Simulation summary

formula; case; method; remark; result
vacuum-separated ZrO2 (-101) slab containing 8 cation layers and constructed from the monoclinic structure (space group P21/c); with 1 × (O replaced by 2 F) on each face per 35 Å² cell; r2SCAN+rVV10; "not checked against measurements; the k-mesh can miss a band edge"; bulk-referenced electron affinity (average of the two surfaces) 4.47 eV
wurtzite-structure Al0.75Sc0.25N with 8.33% of its cation sites occupied by Y; (0001) film at 0% biaxial strain, one quasi-random Al32Sc12Y4N48 cell, single domain; DFT (PBEsol); not checked against measurements; "elastic modulus C11 278 GPa; elastic modulus C12 146 GPa; elastic modulus C13 127 GPa; elastic modulus C33 201 GPa; elastic modulus C44 90 GPa"
amorphous In2O3; "In atom (bonded to 5 O; 2.71 Å from the defect) at an O vacancy (charge 0; the missing O was bonded to 4 In; nearest metals In at 1.6 Å, In at 2.1 Å, In at 2.1 Å and In at 2.7 Å)"; DFT (r2SCAN); "such values missed their lab check, which had only other elements; a learned potential made the glass; it may ionize in a larger cell"; "¹¹⁵In quadrupole coupling C_Q (eQV_zz/h) 342 MHz; electric-field-gradient (EFG) asymmetry η 0.29"
aqueous Si-Ge scission with HF2⁻ as the etching species (SiH(GeH3)(OH)-GeH3 cluster for SiGe); 3 further explicit waters, etchant at 1 mol/L, associative path; ωB97M-V/C-PCM//B3LYP-D4; "this method missed its lab check; a lower path may exist; ωB97M-V's barriers for Ge and SiGe are far above those from measured etch rates"; "largest free energy barrier at 25 °C measured from the reactants or any preceding minimum 52.0 kJ mol⁻¹; log10(k_Eyring/s⁻¹) per bond at 25 °C with 1 mol/L etchant 3.7"